Simulation summary

[PET-OMat-S+D3(BJ) (machine-learned potential)] Hf3Se5Te [No. 146]: shear modulus (Hill average) = 26.15 GPa, Young's modulus (Hill average) = 61.93 GPa, elastic constant C11 = 108.3 GPa, elastic constant C12 = 19.17 GPa, elastic constant C13 = 8.44 GPa, elastic constant C33 = 40.46 GPa